DFT results

Task: estimate the r²SCAN+D3(BJ) result for chlorine replacing sulfur (ClS) (site 2 of 8) in Ta2WMoS8 in P1, #1 (1 out of 16).
Answer: density of electronic states g(E) within roughly 0.4 eV on either side of the Fermi level 0.308 states/eV per atom

Q: What does r²SCAN+D3(BJ) give for antimony replacing arsenic (SbAs) (next to 1 Ga and 3 In) in In5GaN3As3 in P31m, #157 (1 out of 9)?
A: The density of electronic states g(E) within roughly 0.4 eV on either side of the Fermi level is 0.194 states/eV per atom.

Task: estimate the r²SCAN result for δ′-NbN.
Answer: density of electronic states g(E) within roughly 0.4 eV on either side of the Fermi level 0.184 states/eV per atom

Q: What does GGA-PBE give for a neutral oxygen interstitial defect (O_i) in Fe in I4/mmm, #139 (32-atom simulation cell)?
A: The density of electronic states g(E) within roughly 0.4 eV on either side of the Fermi level is 1.261 states/eV per atom, the spin polarization near the Fermi level is 3.93 %, the total magnetization of the cell is 4.121 μB and the highest spin magnetic moment among all atomic sites is 1.720 μB.

Task: estimate the WC result for Au in Fm-3m.
Answer: density of electronic states g(E) within roughly 0.4 eV on either side of the Fermi level 0.321 states/eV per atom

Q: What does r²SCAN give for tellurium replacing phosphorus (TeP) (site 1 of 3) in Ca2Cu6P5 in I4/mmm, #139 (x_Te = 20%)?
A: The density of electronic states g(E) within roughly 0.4 eV on either side of the Fermi level is 0.290 states/eV per atom.

Q: What does AM05 give for ZrTiV2Si8 in C222, #21?
A: The density of electronic states g(E) within roughly 0.4 eV on either side of the Fermi level is 0.337 states/eV per atom and the excess enthalpy over a mechanical mixture of F222 TiVSi4 and F222 ZrVSi4 is 3.566 meV per atom.

Task: estimate the GGA-PBE result for Ta2NbC3 in P-3m1.
Answer: density of electronic states g(E) within roughly 0.4 eV on either side of the Fermi level 0.305 states/eV per atom

Task: estimate the LAK result for CoNiSi4 in R-3m, #166.
Answer: density of electronic states g(E) within roughly 0.4 eV on either side of the Fermi level 0.160 states/eV per atom

Task: estimate the r²SCAN result for a neutral Nb-on-Ta antisite in Ta2Nb3N5 in P-6m2 (40-atom cell).
Answer: density of electronic states g(E) within roughly 0.4 eV on either side of the Fermi level 0.076 states/eV per atom

Task: estimate the vdW-DF-C09 result for ZrRuV in P-62m.
Answer: density of electronic states g(E) within roughly 0.4 eV on either side of the Fermi level 1.032 states/eV per atom

Task: estimate the vdW-DF-cx result for Cl substituting for S (site 4 of 4) in W3ReS8 in Pmm2 (6.25% Cl).
Answer: density of electronic states g(E) within roughly 0.4 eV on either side of the Fermi level 0.147 states/eV per atom

Q: What does r²SCAN give for cadmium replacing antimony (CdSb) in TiSb2 in I4/mcm, #140 (1 out of 16)?
A: The density of electronic states g(E) within roughly 0.4 eV on either side of the Fermi level is 0.512 states/eV per atom.

Task: estimate the LDA result for a neutral iridium vacancy defect (VIr) in IrCu2Al3 in Cmmm, #65 (24-atom simulation cell).
Answer: density of electronic states g(E) within roughly 0.4 eV on either side of the Fermi level 0.242 states/eV per atom

Q: What does GGA-PBE give for TaTiCo6Al4 in Pmm2?
A: The density of electronic states g(E) within roughly 0.4 eV on either side of the Fermi level is 0.522 states/eV per atom, the spin polarization near the Fermi level is 30.63 %, the highest spin magnetic moment among all atomic sites is 0.611 μB and the excess enthalpy over a mechanical mixture of Pmma TiCo3Al2 and Pmma TaCo3Al2 is -1.425 meV per atom.

Q: What does LDA give for a neutral Nb vacancy in TaNbC2 in R-3m (28-atom cell)?
A: The density of electronic states g(E) within roughly 0.4 eV on either side of the Fermi level is 0.281 states/eV per atom.